CuNi5B6 (Cm) by r2SCAN+rVV10 → D(E) averaged from about 0.4 eV below to about 0.4 eV above EF 0.241 states/eV per atom
lead disulfide (P6₃mc) by DFT-LDA → D(E) averaged from about 0.4 eV below to about 0.4 eV above EF 0.365 states/eV per atom
intermetallic ScZrNiZn (P4mm) by DFT (PBEsol) → D(E) averaged from about 0.4 eV below to about 0.4 eV above EF 0.866 states/eV per atom, ω_max(Γ) of the simulation cell 254.6 cm⁻¹
WTiMo2Te8 (Pmm2), at 1 GPa by r2SCAN+rVV10 → D(E) averaged from about 0.4 eV below to about 0.4 eV above EF 0.411 states/eV per atom
zirconium gallium nitride (Zr₃GaN) (Cmcm) by DFT-LDA → D(E) averaged from about 0.4 eV below to about 0.4 eV above EF 0.625 states/eV per atom
Ti2CN (P-3m1) by r2SCAN meta-GGA → D(E) averaged from about 0.4 eV below to about 0.4 eV above EF 0.275 states/eV per atom
MoRu2IrAl2 (I4mm) by r2SCAN+SOC → D(E) averaged from about 0.4 eV below to about 0.4 eV above EF 0.446 states/eV per atom
strontium magnesium oxide (Sr₃MgO) (Pm3̄m) by vdW-DF → D(E) averaged from about 0.4 eV below to about 0.4 eV above EF 0.683 states/eV per atom, ω_max(Γ) of the simulation cell 195.9 cm⁻¹
BaSrBi10 (C2/m) by HSE06 hybrid DFT → D(E) averaged from about 0.4 eV below to about 0.4 eV above EF 0.442 states/eV per atom
intermetallic Mn₂FePt₉ (P3̄m1) by HSE06 hybrid DFT → D(E) averaged from about 0.4 eV below to about 0.4 eV above EF 0.423 states/eV per atom, spin polarization near the Fermi level 10.84 %, maximum local spin moment 4.339 μB
intermetallic Ni₂SnPb₇ (C2) by r2SCAN meta-GGA → D(E) averaged from about 0.4 eV below to about 0.4 eV above EF 0.550 states/eV per atom, ω_max(Γ) of the simulation cell 168.1 cm⁻¹
intermetallic RhPt₅ (P4/mmm) by r2SCAN+D3(BJ)-ATM+SOC → D(E) averaged from about 0.4 eV below to about 0.4 eV above EF 1.407 states/eV per atom